r2SCAN predicts that B at the Σ5 (210)[001] symmetric tilt grain boundary in fcc Au (one solute atom per 0.76 nm²) (remark: not checked against measurements) has a free-surface segregation energy from an interstitial site in bulk Au (negative if bound) (solute left where the cleavage finds it) of -0.84 eV.